DFT results

* Br4Cu2Zn(101) slab (I-42m, no. 121), 14.9 Å film: DFT-PBEsol surface energy γ 0.11 J m-2